Compound  Symmetry  Theory  Net moment [μB/atom]
Cu3GaTe2I2  P-4m2  HSE06  0.00